Simulation summary

Task: estimate the r2SCAN+rVV10 on rev-vdW-DF2 geometries result for an ordered monolayer of the alcohol C4H10O (R-OH → RO* + H*, R = butyl, H* on a surface anion) on pristine (0001) surface of hexagonal La2O3 (remark: not checked against measurements; a small difference, which magnifies errors; at one density or more, includes a rearrangement of the surface).
Answer: reaction energy per added molecule (on going from 2.99 to 3.74 per nm², negative if favourable) -1.8 eV and reaction energy per added molecule (on going from 3.74 to 4.99 per nm², negative if favourable) -1.6 eV